G0W0 from r²SCAN + r²SCAN relaxation energies predicts that a Ta-on-Al substitution (TaAl) in GaAl3P4 [P-43m, No. 215] (ordered phase of the alloy) (remark: spin-orbit coupling matters here, and is left out; less sure for a partly filled d or f shell; not converged with the cell's size; not checked against measurements) has a transition level above valence band (+2/+1) of 0.83 eV.
DFT (PBEsol) gives the band of the symmetric Si-Cl stretch of Cl bonded to Si (mixed with the skeletal bend at Si bonded to two Cl, O and Si; Si-Si stretch of Si bonded to three Cl and Si; the lower in wavenumber of 2 such; one mode per cell) at the reacting site after the step O-H* + Si2Cl6 → O-Si(SiCl3)Cl2* + HCl (SiCl3 = trichlorosilyl) on amorphous SiO2 with 4.1 OH per nm² (1.5 nm² cell) (remark: not checked against measurements; one small patch, and a learned potential made the glass; the product may have lower forms; less sure, as it couples to atoms that were held; rough, from few k-points) an infrared intensity (per cell, summed over both in-plane directions) of 84 km/mol.
r2SCAN meta-GGA predicts that Mg on Hf's site next to interstitial H in monoclinic HfO2 [P21/c] (net spin 1 μB at charge 0 and 0 μB at charge -1) (remark: one charge is never the lowest (negative U); the host also self-traps holes; such energies were too low in their lab check) has a vertical photoionization energy (hole release from charge 0) of 1.34 eV.
r2SCAN meta-GGA predicts that an In atom (bonded to 6 O; 3.59 Å from the defect) at interstitial H (charge -1; as H on metal; nearest metals In at 1.8 Å, Zn at 2.0 Å, Ga at 2.7 Å, In at 2.8 Å and Zn at 2.9 Å) in amorphous In-Ga-Zn oxide (In:Ga:Zn = 3:1:2) (remark: such values missed their lab check, which had only other elements; a learned potential made the glass; usually not the lowest form at this charge; includes a lasting rearrangement of the glass) has a quadrupole coupling C_Q of ¹¹⁵In of 157 MHz and a field-gradient asymmetry η of 0.09.
PBEsol + defect scattering theory gives Cl at a vacancy of Nb near Nb on Al's site in triniobium aluminide [Pm-3n, No. 223] (remark: not checked against measurements; the lattice has imaginary phonons in one or more functionals; may not be converged with the cell's size; may depend on the cell's size) a residual resistivity in the dilute limit of 54.8 μΩ cm per at.%.
optB86b-vdW on r²SCAN geometries gives niobium impurity atoms dissolved in hafnium diboride [P6/mmm, No. 191] (chemical potentials bounded by the elemental phases or spontaneous vacancy formation, competing compounds not considered) (remark: not checked against measurements; may not be converged with the cell's size; this route is in doubt) an equilibrium activation energy of diffusion as an interstitial, from its most stable site (Hf-rich) of 14.89 eV and an equilibrium activation energy of diffusion as an interstitial, from its most stable site (B-rich) of 18.01 eV.
LC-ωPBE-D3(BJ)/SMD//B3LYP-D4 gives the aqueous cleavage of the Si-O bond of SiF-O at a corner of the prism Si6O9, on the edge between its two triangles, whose other corners bear H (a cluster model of SiO2) by F⁻ (3 additional explicit H₂O, etchant at 1 mol L⁻¹, associative reaction path) (remark: this method missed its lab check) a Gibbs energy barrier at 25 °C (largest rise from the reactants or any minimum reached first) of 54.5 kJ/mol and a log10 of the Eyring rate per bond in s⁻¹ (25 °C, 1 mol/L of etchant) of 3.2.
harmonic transition-state theory on rev-vdW-DF2 predicts that cyclo[CH2CH2CH2CH2CH2CH]* → cyclo[CH2CH2CH2CH2CHCH]* + H* on Ir(100) (remark: this method missed its lab check on barriers) has a log10 of the forward rate constant in s⁻¹ (200 °C) of 9.9, a log10 of the forward rate constant in s⁻¹ (300 °C) of 10.4, a log10 of the forward rate constant in s⁻¹ (400 °C) of 10.8 and a log10 of the backward rate constant in s⁻¹ (300 °C, per site at unit coverages) of 4.5.
r²SCAN with semicore states predicts that a Zn atom (bonded to 5 O at 1.96 to 2.32 Å) in amorphous indium gallium zinc oxide with an atomic ratio of In:Ga:Zn = 2:1:1 (pristine structure from quench run 8) (remark: such values missed their lab check; a learned potential made the glass) has a quadrupole coupling C_Q of ⁶⁷Zn of 31.3 MHz.
optB88-vdW on rev-vdW-DF2 geometries gives an ordered monolayer of the thiol C12H23F3S (R-SH → RS* + ½ H2, R = 12,12,12-trifluorododecyl) on pristine Pt(111) (remark: this kind of calculation missed its lab check) a packing density with the lowest energy per molecule (out of 3.75, 4.28 and 5) of 3.75 molecules/nm².
r2SCAN meta-GGA gives interstitial B at the (112)[1-10] symmetric tilt grain boundary in C11b MoSi2 (A = 0.82 nm² per solute) (remark: not checked against measurements) a free-surface segregation energy from an interstitial site in bulk MoSi2 (negative if bound) (solute at its most stable site on either fracture surface) of -2.00 eV.
HSE06 hybrid DFT predicts that a near-interface V_O–H defect in the o-Hf0.5Zr0.5O2(100)/a-Al2O3 stack (at a depth of 0.7 Å in amorphous Al2O3 from interface 1) (remark: one site in one model; shallow levels aren't counted; the passivant doesn't stay bonded at the defect; its depth differs with its charge) has a stable charge with the Fermi level at the VBM of orthorhombic Hf0.5Zr0.5O2 of 3 e and a stable charge with the Fermi level at the CBM of orthorhombic Hf0.5Zr0.5O2 of 1 e.
r²SCAN+rVV10 with HSE06 band edges gives an Ar interstitial defect (Ar_i) in Mg3CdTe4 [P-43m, No. 215] (atomically ordered alloy, each species in equilibrium with its pure elemental phase) (remark: a lower state may be missing; not checked against measurements) a formation energy with Fermi level in mid gap of 1.68 eV and a most stable charge with Fermi level in mid gap of 0.00 e.
HSE06 hybrid DFT predicts that O_i in the interfacial region of HfSiO4 on Si(001) (7.1 Å into the amorphous HfSiO4 from interface 2, the lower (001) face of Si against HfSiO4, bonded to 1 Hf + 1 O at charge 0, bonded to 1 Hf + 1 Si at charge -2) (remark: one site in one model; one charge is only metastable; this method missed its lab check) has a transition level above valence band of Si (0/-2) of -1.46 eV, a transition level below conduction band of Si (0/-2) of 2.58 eV, a transition level above valence band of amorphous HfSiO4 (0/-2) of 1.70 eV and a transition level below conduction band of amorphous HfSiO4 (0/-2) of 4.20 eV.
LDA on r²SCAN+rVV10 geometries predicts that a shorted FeCAP made of (001)-oriented Pca21 ZrO2 and W(110) electrodes (8 cation planes thick, bcc W strained to fit the film, abrupt single-domain model, polarization counted from cubic fluorite, with 1 O added for each outermost cation at its top interface, polarized toward the top interface) (remark: not checked against measurements) has an out-of-plane electric field in the film (negative if it opposes the polarization) of -1.1 MV/cm.
rev-vdW-DF2 predicts that the band of the antisymmetric N-C stretch of CH3 bonded to N (mixed with the rock of CH3 bonded to N; 2 modes per cell) at the reacting site after the step Si-H* + Hf(NMe2)4 → Si-Hf(NMe2)3* + HNMe2 on 4H-SiC(0001) surface with each topmost Si atom terminated by one H (computational cell 1.0 nm² in area) (remark: the product may have lower forms) has a mean length of the stretching bonds of 1.458 Å.
binary-encounter-Bethe (BEB) theory on G0W0 levels//ωB97X-D3(BJ) gives gaseous AlMe2(NH2) (name: amidodimethylaluminium) (remark: not checked against measurements) a total electron-impact ionization cross section at 70 eV of 12.6 Å², a total electron-impact ionization cross section at 100 eV of 12.0 Å², a total electron-impact ionization cross section at 200 eV of 9.31 Å², a total electron-impact ionization cross section at 500 eV of 5.35 Å² and a total electron-impact ionization cross section at 1000 eV of 3.21 Å².
r2SCAN meta-GGA predicts that Cr-segregated Ru(0001)/TaN(0001) coincidence interface, with TaN in the WC prototype and Ta-terminated (solute replacing the most compressed Ru atom, one per 1.01 nm², 16:13 surface-cell coincidence, 13.9° rotation, strain on TaN 2.2% and 2.2%) (remark: not checked against measurements; an idealized interface, with no sites tried inside the TaN) has a segregation energy from a substitutional site in bulk Ru (negative if bound) of -0.07 eV.
LAK on r²SCAN geometries predicts that an O atom (bonded to 2 In and 2 Zn; 3.12 Å from the defect) at an O vacancy (charge +2; the missing O was bonded to 3 In; nearest metals In at 2.3 Å, In at 2.7 Å, In at 2.8 Å, Zn at 2.9 Å and Zn at 3.0 Å) in amorphous In-Zn mixed oxide with a molar In-to-Zn ratio of 2:1 (remark: such values missed their lab check; a learned potential made the glass; includes a lasting rearrangement of the glass) has a quadrupole coupling C_Q of ¹⁷O of -1.51 MHz.
rev-vdW-DF2 gives MoO2Cl2 on CO/Mo(321) at a precoverage of 7.2 CO/nm² (slab area 1.11 × 10⁻¹⁴ cm² per cell) (remark: this method missed its lab check on clean surfaces; the layer rearranges into a higher form than its reference, and a lower one may exist; it may split as it lands) an adsorption energy (negative if bound) of -4.43 eV.
r²SCAN with a full core hole predicts that an O atom (neighbours Ga at 1.98 Å (which has 5 O), In at 2.14 Å (5 O), In at 2.18 Å (6 O), In at 2.27 Å (6 O)) in amorphous In-Ga mixed oxide with a molar In-to-Ga ratio of 2:1 (sample 8, generated by quenching, no defect introduced, smeared by 1 eV, energy axis anchored to the peak position measured for ZnO) (remark: not checked against measurements; a learned potential made the glass) has a peak cross-section of the O K-edge absorption (1st of 3 peaks) of 1.11 Mb, a peak cross-section of the O K-edge absorption (2nd of 3 peaks) of 0.75 Mb and a peak cross-section of the O K-edge absorption (3rd of 3 peaks) of 0.67 Mb.
HSE06 hybrid DFT gives an N atom (bonded to 3 Si at 1.67 to 1.73 Å; 4.3 Å from the defect's centre; 3.7 Å into the amorphous Si3N4 from the other interface) at interstitial H (charge -1; 4.6 Å into the amorphous Si3N4 from the interface) in a stack of Si3N4/Si(001) interface (remark: one small model of the interface) an intrinsic-atomic-orbital (IAO) charge of N (ground state) of -1.16 e.
DD-PBE0 on HSE06 geometries predicts that S on O's site next to a vacancy of Zn in wurtzite ZnO [P63mc] (charge -1, spin 1/2, about Cs symmetry, nucleus: O with 4 Zn at 1.96 to 1.98 Å, 3.48 Å from the atom with the most spin, mean of 2 alike) (remark: this charge is never the stable one) has an isotropic ¹⁷O hyperfine coupling a of -2.45 MHz, an axial ¹⁷O hyperfine coupling b (A∥ = a + 2b) of -2.72 MHz, a quadrupole coupling eQVzz/h of ¹⁷O of -0.48 MHz and a net spin on the atom (in its Voronoi cell) of 0.015 electrons.
r2SCAN meta-GGA gives the recoil ejection of P from the surface of bare InP(110) surface (1.47 nm² cell at 0 K, P with 3 P-In bonds to the surface lying 0.01 Å below the highest atom, kick at 50° from the outward normal and a random open azimuth) (remark: not checked against measurements) a frozen-atom removal energy (to take neutral P far away with every atom frozen) of 5.42 eV.